At the RPBE level, NiIr [P4/mmm] (periodic 1/1 multilayer) shows a resistivity times mean free path, ρλ (along c) of 5.342 10⁻¹⁶ Ω m².
At the DFT (PBEsol) level, AgPb [P4/mmm] (1 + 1 superlattice) shows a resistivity times mean free path, ρλ (along c) of 10.49 10⁻¹⁶ Ω m².
According to DFT (PBEsol), AgAu [P4/mmm] (periodic 1/1 multilayer) has a resistivity times mean free path, ρλ (along c) of 9.900 10⁻¹⁶ Ω m².
At the LAK level, gamma-TiAl (periodic 1/1 multilayer) shows a resistivity times mean free path, ρλ (along c) of 10.83 10⁻¹⁶ Ω m².